Calculated properties

Hf1 P1 Te1 (Immm); r2SCAN; states at the Fermi level per eV per atom of its element (Hf 5d): 0.076; states at the Fermi level per eV per atom of its element (P 3p): 0.045; states at the Fermi level per eV per atom of its element (Te 5s): 0.001; states at the Fermi level per eV per atom of its element (Te 5p): 0.090
Na2Mg(H2P2O7)2·4H2O (P21/m); r2SCAN+rVV10 shifted to the HSE06 gap; refractive index at long wavelengths: 1.50; electronic permittivity: 2.24; refractive index at 589 nm: 1.51; birefringence at long wavelengths: 0.040; birefringence at 589 nm: 0.041; Abbe number: 89